A sheet of InF was studied in HSE06@PBE, where its conduction band minimum below the vacuum level equals 2.8 eV.